Computed values

Ag3BiSe4 [P-43m] by LDA (remark: without LO-TO splitting) -> highest optical phonon frequency at Γ 192 cm^-1
CsRbLi2ZrSe4 [P2] by HSE06 (remark: without LO-TO splitting) -> highest optical phonon frequency at Γ 396 cm^-1
In3PSb2 [Imm2] by PBEsol (remark: without LO-TO splitting) -> highest optical phonon frequency at Γ 301 cm^-1
CaNb2O6 [C2/m] by r2SCAN+D3(BJ)-ATM -> electron effective mass m* 1.22 mₑ
BaCaS2 [R-3m], on the lattice of SrCaS2 by DD-PBE0 -> computed band gap 3.20 eV
CaPbSeO6 [P312] by PBEsol -> arithmetic mean of the Voigt and Reuss shear moduli 44.06 GPa, Young's modulus (Voigt–Reuss–Hill average) 114.8 GPa, C11 214.1 GPa, C12 116.4 GPa, C13 48.47 GPa
Ge3Pb3C2 [Cm] by r2SCAN (remark: doubtful: two programs disagree under PBEsol) -> a 11.91 Å
YBiO3 [R-3], at 2 GPa by r2SCAN -> cell volume per atom 15.1 Å³ per atom
AuLi [P213] by r2SCAN -> room-temperature resistivity 18.8 μΩ-cm
In2Ga2N3Sb [Pm] by LDA -> cell volume per atom 16.6 Å³ per atom
B4NAs3 [Pmm2] by GFN1-xTB (tight binding) -> cell volume per atom 11.2 Å³ per atom
1T-TiSe2 [P-3m1], +3.6% uniaxial strain along [11-20] by r2SCAN+D3(BJ) -> electronic density of states near the Fermi level (within about 0.2 eV) 0.221 states/eV per atom, average electron speed at the Fermi level 2.929 10⁵ m/s, energy relative to the unstrained structure 9.169 meV atom⁻¹, longitudinal stress in uniaxial tension (+) or compression (−) 3.656 GPa